| formula | case | method | remark | result |
|---|---|---|---|---|
| fluorinated bixbyite In2O3(111), with 3.4 bridging F per nm² | Cl atom (bonded to In of the surface) of reacted HCl (split into Cl (on In) and H (on O)), coverage 0.56 per nm² | HSE06 ΔSCF on r2SCAN+rVV10 geometries | its lab check passed, but had no case like this; other products may be lower | Cl 2p3/2 BE (vs. E_vac of the adsorbate-free surface, one-point calibration to experiment) 203.92 eV |
| clean Cu(100) | Cl atom (in Cl5Si2; bonded to Si, and to Cu of the surface; Cl-Si 2.17 Å, Cl-surface Cu 2.55 Å) of reacted Si2Cl6 (split into Cl5Si2 (on Cu) and Cl (on Cu)), adsorbed at a surface density of 0.99 × 10¹⁴ per cm² | PBEsol ΔSCF on r2SCAN+rVV10 geometries | its lab check passed, but had no case like this; other products may be lower | EB(Cl 2p3/2) (EF = 0, calibrated to one experimental line) 199.12 eV |
| pristine monoclinic HfO₂(001) | Cl atom (in Cl4Ta; bonded to Ta; one of 2 alike) of reacted TaCl5 (split into Cl4Ta (on Hf and O) and Cl (on Hf)), adsorbed at a surface density of 0.95 × 10¹⁴ per cm² | PBEsol ΔSCF on r2SCAN+rVV10 geometries | its lab check passed, but had no case like this; the surface is metastable, as it has a lower form; other products may be lower | Cl 2p3/2 BE (vs. E_vac of the adsorbate-free surface, one-point calibration to experiment) 203.99 eV |
| pristine β-Si₃N₄(101̄0) | Cl atom (bonded to B) of intact adsorbed BCl3, adsorbed at a surface density of 0.76 × 10¹⁴ per cm² | HSE06 ΔSCF on r2SCAN+rVV10 geometries | its lab check passed, but had no case like this; at best metastable, as a reacted form is lower; a bond of the surface opens | Cl 2p3/2 BE (vs. E_vac of the adsorbate-free surface, one-point calibration to experiment) 206.35 eV |
| bare Co(0001) | Cl atom (bonded to W, and to 2 Co of the surface; one of 3 alike) of intact adsorbed WCl5, coverage 1.19 per nm² | r2SCAN ΔSCF on r2SCAN+rVV10 geometries | its lab check passed, but had no case like this | EB(Cl 2p3/2) (EF = 0, calibrated to one experimental line) 199.05 eV |
| pristine InP (110) facet | Cl atom (bonded to In of the surface) of reacted SiCl4 (split into Cl3Si (on P) and Cl (on In)), adsorbed at a surface density of 0.68 × 10¹⁴ per cm² | PBEsol ΔSCF on r2SCAN+rVV10 geometries | its lab check passed, but had no case like this; other products may be lower | Cl 2p3/2 BE (vs. E_vac of the adsorbate-free surface, one-point calibration to experiment) 202.59 eV |
| Cl:Si₀.₅Ge₀.₅(100)-(2×1) with both atoms of every dimer singly Cl-terminated | Cl atom (bonded to Si of the surface; Cl-surface Si 2.06 Å) of reacted Cl2 (split into 2 × Cl (on Si)), adsorbed at a surface density of 0.82 × 10¹⁴ per cm² | HSE06 ΔSCF on r2SCAN+rVV10 geometries | one random arrangement of the alloy; other products may be lower | Cl 2p3/2 BE (vs. E_vac of the adsorbate-free surface, one-point calibration to experiment) 204.75 eV |
| clean Ta(110) | Cl atom (in ClSi; bonded to Si) of reacted Si2Cl6 (split into ClSi (on Ta), 5 × Cl (on Ta) and Si (on Ta)), adsorbed at a surface density of 0.81 × 10¹⁴ per cm² | RPBE ΔSCF on r2SCAN+rVV10 geometries | its lab check passed, but had no case like this; other products may be lower | EB(Cl 2p3/2) (EF = 0, calibrated to one experimental line) 198.79 eV |
| clean Ge(100)-p(2×2) with buckled dimers | Cl atom (bonded to Al, and to Ge of the surface) of intact adsorbed AlCl3, adsorbed at a surface density of 0.78 × 10¹⁴ per cm² | r2SCAN ΔSCF on r2SCAN+rVV10 geometries | its lab check passed, but had no case like this | Cl 2p3/2 BE (vs. E_vac of the adsorbate-free surface, one-point calibration to experiment) 204.00 eV |
| Ir(111)-(2×2) with 0.25 ML of O in fcc sites | Cl atom (bonded to Sn; one of 2 alike) of intact adsorbed SnCl4, adsorbed at a surface density of 0.98 × 10¹⁴ per cm² | PBEsol ΔSCF on r2SCAN+rVV10 geometries | its lab check passed, but had no case like this; at best metastable, as a reacted form is lower | EB(Cl 2p3/2) (EF = 0, calibrated to one experimental line) 197.79 eV |
| hydroxylated α-Al2O3(0001), with 15.3 bridging OH per nm² | Cl atom (in Cl4Si2; bonded to Si; accepting an H bond from O; one of 3 alike) of the adsorbed product of the step O-H* + O-Si(SiCl3)Cl2* → (O)2Si(SiCl3)Cl* + HCl (earlier: Si2Cl6 binds at O-H and loses Cl as HCl; SiCl3 = trichlorosilyl), coverage 0.73 per nm² | PBEsol ΔSCF on r2SCAN+rVV10 geometries | its lab check passed, but had no case like this; the product may have lower forms | Cl 2p3/2 BE (vs. E_vac of the adsorbate-free surface, one-point calibration to experiment) 204.34 eV |
| AlN(101̄0) with one NH₂ on each surface Al atom and one H on each surface N atom | Cl atom (bonded to B; accepting an H bond from N; one of 2 alike) of intact adsorbed BCl3, adsorbed at a surface density of 1.08 × 10¹⁴ per cm² | r2SCAN ΔSCF on r2SCAN+rVV10 geometries | its lab check passed, but had no case like this | Cl 2p3/2 BE (vs. E_vac of the adsorbate-free surface, one-point calibration to experiment) 203.39 eV |
| bare wurtzite ZnO(10-10) | Cl atom (bonded to 2 Zn of the surface) of the adsorbed product of the step SiCl3* → SiCl2* + Cl* (earlier: Si2Cl6 dissociates at its bond to SiCl3; SiCl3 = trichlorosilyl), coverage 0.75 per nm² | r2SCAN ΔSCF on r2SCAN+rVV10 geometries | its lab check passed, but had no case like this; the product may have lower forms | Cl 2p3/2 BE (vs. E_vac of the adsorbate-free surface, one-point calibration to experiment) 203.41 eV |
| bare zinc-blende ZnS(110) | Cl atom (in Cl3Si; bonded to Si, and to Zn of the surface) of reacted SiCl4 (split into Cl3Si (on S and Zn) and Cl (on Zn)), adsorbed at a surface density of 0.82 × 10¹⁴ per cm² | r2SCAN ΔSCF on r2SCAN+rVV10 geometries | its lab check passed, but had no case like this; other products may be lower | Cl 2p3/2 BE (vs. E_vac of the adsorbate-free surface, one-point calibration to experiment) 205.25 eV |
| α-cristobalite SiO₂ (101) with silanol number αOH = 4.9 nm⁻² (single silanols) | Cl atom (bonded to Mo) of intact adsorbed MoCl5, adsorbed at a surface density of 0.61 × 10¹⁴ per cm² | r2SCAN ΔSCF on r2SCAN+rVV10 geometries | its lab check passed, but had no case like this | Cl 2p3/2 BE (vs. E_vac of the adsorbate-free surface, one-point calibration to experiment) 205.21 eV |
| clean Rh(111) | Cl atom (bonded to 3 Rh of the surface; one of 2 alike) of the adsorbed product of the step SiH2Cl* → SiH2* + Cl* (earlier: SiH2Cl2 dissociates at its bond to Cl), adsorbed at a surface density of 1.01 × 10¹⁴ per cm² | PBEsol ΔSCF on r2SCAN+rVV10 geometries | its lab check passed, but had no case like this; the product may have lower forms | EB(Cl 2p3/2) (EF = 0, calibrated to one experimental line) 198.65 eV |
| bare anatase-phase TiO₂ (101) substrate | Cl atom (bonded to Zr, and to Ti of the surface; one of 3 alike) of intact adsorbed ZrCl4, adsorbed at a surface density of 0.86 × 10¹⁴ per cm² | r2SCAN ΔSCF on r2SCAN+rVV10 geometries | its lab check passed, but had no case like this | Cl 2p3/2 BE (vs. E_vac of the adsorbate-free surface, one-point calibration to experiment) 203.78 eV |
| model 2 of an amorphous SiO₂ film on amorphous InGaZnO₄ | added Cl atom (bonded to 2 Zn at 2.22 to 2.33 Å and 1 In at 2.61 Å; 0.7 Å into the amorphous InGaZnO4 from the interface) at an O vacancy with added 2 Cl (charge 0; 1.9 Å into the amorphous InGaZnO4 from the interface) in a stack | HSE06 ΔSCF | atoms' shifts narrowly missed their lab check; one small model of the interface; includes a wider rearrangement of the stack | Cl 2p3/2 core level to amorphous InGaZnO₄ VBM energy separation (calibrated to one measured peak) 197.58 eV |
| H_fcc/Ru(0001) at θ_H = 1 | Cl atom (bonded to Al; one of 2 alike) of intact adsorbed AlMeCl2, adsorbed at a surface density of 0.99 × 10¹⁴ per cm² | RPBE ΔSCF on r2SCAN+rVV10 geometries | its lab check passed, but had no case like this | EB(Cl 2p3/2) (EF = 0, calibrated to one experimental line) 198.05 eV |
| bare Al(111) | Cl atom (bonded to 2 Al of the surface) of reacted ClF3 (split into Cl (on Al) and 3 × F (on Al)), coverage 0.91 per nm² | RPBE ΔSCF on r2SCAN+rVV10 geometries | its lab check passed, but had no case like this; other products may be lower | EB(Cl 2p3/2) (EF = 0, calibrated to one experimental line) 199.26 eV |
| hydroxylated monoclinic ZrO₂(1̄11) surface (4.5 bridging OH/nm²) | Cl atom (in Cl3Ti; bonded to Ti, and to Zr of the surface; Cl-Ti 2.38 Å, Cl-surface Zr 2.76 Å) of the adsorbed product of the step O-H* + TiCl4 → O-TiCl3* + HCl, adsorbed at a surface density of 0.75 × 10¹⁴ per cm² | HSE06 ΔSCF on r2SCAN+rVV10 geometries | its lab check passed, but had no case like this; the product may have lower forms | Cl 2p3/2 BE (vs. E_vac of the adsorbate-free surface, one-point calibration to experiment) 203.41 eV |
| Mo(110), with half a layer of O in threefold hollows (2×1) | Cl atom (bonded to 3 Mo of the surface) of reacted WCl5 (split into Cl4W (on Mo and O) and Cl (on Mo)), coverage 0.89 per nm² | r2SCAN ΔSCF on r2SCAN+rVV10 geometries | its lab check passed, but had no case like this; other products may be lower | EB(Cl 2p3/2) (EF = 0, calibrated to one experimental line) 198.87 eV |
| amorphous HfO2 on monolayer WS2 | added Cl atom (bonded to 2 Hf at 2.44 to 2.74 Å with an angle of 94°; 1.0 Å into the amorphous HfO2 from the interface) at an O dangling bond (backed by two Hf) with Cl in place of the O (charge 0; 1.0 Å into the amorphous HfO2 from the interface) in a stack | r2SCAN ΔSCF on HSE06+D3(BJ) geometries | atoms' shifts narrowly missed their lab check; one small model of the interface | Cl 2p3/2 binding energy referenced to the valence band maximum of monolayer WS₂, single-line calibrated 197.39 eV |
| clean (001)-oriented C54 TiSi₂ surface | Cl atom (bonded to Ti of the surface; one of 2 alike) of reacted MoCl5 (split into Cl3Mo (on Si and Ti) and 2 × Cl (on Ti)), adsorbed at a surface density of 0.64 × 10¹⁴ per cm² | RPBE ΔSCF on r2SCAN+rVV10 geometries | its lab check passed, but had no case like this; the thin slab distorts; the surface is metastable, as it has a lower form; may be in another magnetic state; other products may be lower | EB(Cl 2p3/2) (EF = 0, calibrated to one experimental line) 197.82 eV |
| hydroxylated MgO(111) substrate with 13.1 × 10¹⁴ bridging OH groups/cm² | Cl atom (bonded to Si; accepting 2 H bonds from O; Cl-Si 2.39 Å) of intact adsorbed SiH2Cl2, adsorbed at a surface density of 1.09 × 10¹⁴ per cm² | r2SCAN ΔSCF on r2SCAN+rVV10 geometries | its lab check passed, but had no case like this; at best metastable, as a reacted form is lower; a bond of the surface opens | Cl 2p3/2 BE (vs. E_vac of the adsorbate-free surface, one-point calibration to experiment) 201.04 eV |
| pristine GaAs (110) facet | Cl atom (bonded to Cl) of intact adsorbed Cl2, adsorbed at a surface density of 0.74 × 10¹⁴ per cm² | r2SCAN ΔSCF on r2SCAN+rVV10 geometries | its lab check passed, but had no case like this; at best metastable, as a reacted form is lower; less sure, as electrons probably drifted into a level that the hole pulls down | Cl 2p3/2 BE (vs. E_vac of the adsorbate-free surface, one-point calibration to experiment) 201.54 eV |
| La-incorporated HfO₂/SiO₂ on Si(001) | added Cl atom (bonded to 1 Si at 2.04 Å; 1.3 Å into the amorphous SiO2 from the Si/SiO2 interface at the channel's lower face) at a Si dangling bond (backed by two Si and one O) with added Cl (charge 0; 0.4 Å into the amorphous SiO2 from the Si/SiO2 interface at the channel's lower face) in a stack | HSE06 ΔSCF | atoms' shifts narrowly missed their lab check; one small model of the interface | Cl 2p3/2 peak position in binding energy (zero at the Si VBM, one-point experimental calibration) 198.56 eV |
| TiN(111) with a complete NH monolayer at the would-be N positions | Cl atom (in AlCl2; bonded to Al; accepting an H bond from N; one of 2 alike) of the adsorbed product of the step N-H* + AlCl3 → N-AlCl2* + HCl, adsorbed at a surface density of 1.08 × 10¹⁴ per cm² | r2SCAN ΔSCF on r2SCAN+rVV10 geometries | its lab check passed, but had no case like this; an idealized termination; the product may have lower forms | EB(Cl 2p3/2) (EF = 0, calibrated to one experimental line) 199.21 eV |
| bare CoSi2(111), ending in a Si-Co-Si trilayer | Cl atom (bonded to Mo, and to Si of the surface; one of 2 alike) of intact adsorbed MoOCl4, coverage 0.91 per nm² | RPBE ΔSCF on r2SCAN+rVV10 geometries | its lab check passed, but had no case like this; partly dissociated, with a bond stretched by over 18%; at best metastable, as a reacted form is lower | EB(Cl 2p3/2) (EF = 0, calibrated to one experimental line) 198.73 eV |
| bare NiSi(010), in the setting Pnma, whose b is the shortest axis | Cl atom (bonded to Ge, and to Si of the surface) of intact adsorbed GeCl4, coverage 0.89 per nm² | r2SCAN ΔSCF on r2SCAN+rVV10 geometries | its lab check passed, but had no case like this; the thin slab distorts; the surface is metastable, as it has a lower form; partly dissociated, with a bond stretched by over 18%; at best metastable, as a reacted form is lower | EB(Cl 2p3/2) (EF = 0, calibrated to one experimental line) 199.13 eV |